Task: estimate the r2SCAN result for Hg6PbSnSe6Te2 (Pm) (remark: doubtful: it includes the strain energy of another functional's geometry).
Answer: formation energy -0.2 eV/atom